Computed values

Within DFT (r2SCAN), an extra F atom in amorphous Ru37Ta37N26 (mean over cells, at the most stable site) (remark: a most stable site has a host atom moved to another place, and a lower one may have been missed; a learned potential made the glass) is found to have a distance from F to the nearest host atom of 2.16 Å and a coordination number of F of 4.